{"compound": "Be2Pt2CeN", "space_group": "I4/mmm", "system": "neutral N vacancy, N-rich conditions", "method": "PBEsol", "defect formation energy [eV]": 2.60}
{"compound": "SnHfS3", "space_group": "Pnma", "method": "evGW0", "calculated band gap E_g [eV]": 2.16}
{"compound": "Ni5Pr2B4", "space_group": "C2/m", "method": "r2SCAN", "crystallographic density D_x [g/cm^3]": 7.49, "formation energy ΔE_cp relative to the most competing phases [meV/atom]": 0, "DOS at E_F [per eV per atom]": 0.47}
{"compound": "SiC6P2H18Cl4 (10-2)", "space_group": "P21/c", "method": "r2SCAN+rVV10", "surface formation energy [J m-2]": 0.12}